First-principles data

compound, symmetry, case, method, remark, result
Zr4CN3, R-3m, at 9 GPa, DFT-HSE06, without LO-TO splitting, highest optical phonon frequency at Γ 636 1/cm
strontium aluminum phosphide (SrAl2P2), P63/mmc, -, r²SCAN0, -, computed energy band gap 1.46 eV